First-principles data

Ba4 O9 Ta2 (P321, trigonal), temperature: 700, phases: crystal; r2SCAN; AIMD crystal volume at 700 K 17.76 Å^3/atom